Simulation summary

At the rev-vdW-DF2 level, hydrogen adatom on SiCl-precovered molybdenum (110) (7.1 × 10¹⁴ SiCl per cm²) (surface cell area 1.12 nm²) shows a shortest bond from adsorbate H to surface Mo of 1.92 Å.